## 1L-CaFI/1L-MoSeS
HSE06 with r²SCAN's spin-orbit shift results
calculated lower sheet's gap: 1.94 eV
calculated upper sheet's gap: 5.25 eV

## 1L-LaOI/1L-PtSe2
HSE06 with r²SCAN's spin-orbit shift results
calculated lower sheet's gap: 1.74 eV
calculated upper sheet's gap: 4.50 eV

## 1L-In2Se3-tet/1L-PtSe2
HSE06 with r²SCAN's spin-orbit shift results
calculated lower sheet's gap: 1.74 eV
calculated upper sheet's gap: 1.50 eV

## 1L-HfNBr/1L-PbI2
HSE06 with r²SCAN's spin-orbit shift results
calculated lower sheet's gap: 2.54 eV
calculated upper sheet's gap: 2.97 eV

## 1L-CF/1L-SnS
HSE06 with r²SCAN's spin-orbit shift results
calculated lower sheet's gap: 2.13 eV
calculated upper sheet's gap: 4.91 eV

## Ca(OH)2 on arsenene
HSE06 with r²SCAN's spin-orbit shift results
calculated lower sheet's gap: 2.12 eV
calculated upper sheet's gap: 5.13 eV

## 1L-PtSSe/1L-HfSe2
HSE06 with r²SCAN's spin-orbit shift results
calculated lower sheet's gap: 1.13 eV
calculated upper sheet's gap: 2.11 eV

## WS2 on ZrNI
HSE06 with r²SCAN's spin-orbit shift results
calculated lower sheet's gap: 1.17 eV
calculated upper sheet's gap: 2.04 eV

## HfSSe on SnS
HSE06 with r²SCAN's spin-orbit shift results
calculated lower sheet's gap: 2.13 eV
calculated upper sheet's gap: 1.41 eV

## 1L-WSSe/1L-ZnPS3
HSE06 with r²SCAN's spin-orbit shift results
calculated lower sheet's gap: 3.43 eV
calculated upper sheet's gap: 1.90 eV

## 1L-SnS/1L-ZrSeS
HSE06 with r²SCAN's spin-orbit shift results
calculated lower sheet's gap: 1.38 eV
calculated upper sheet's gap: 2.13 eV

## 1L-GeI2/1L-In2Se3-up
HSE06 with r²SCAN's spin-orbit shift results
calculated lower sheet's gap: 1.50 eV
calculated upper sheet's gap: 2.66 eV

## 1L-MoSSe/1L-HfSeS
HSE06 with r²SCAN's spin-orbit shift results
calculated lower sheet's gap: 1.41 eV
calculated upper sheet's gap: 1.94 eV

## LaOI on BiTeBr
HSE06 with r²SCAN's spin-orbit shift results
calculated lower sheet's gap: 1.41 eV
calculated upper sheet's gap: 4.50 eV

## 1L-MoTe2/1L-MoTeS
HSE06 with r²SCAN's spin-orbit shift results
calculated lower sheet's gap: 1.49 eV
calculated upper sheet's gap: 1.37 eV

## MgBr2 on arsenene
HSE06 with r²SCAN's spin-orbit shift results
calculated lower sheet's gap: 2.12 eV
calculated upper sheet's gap: 5.90 eV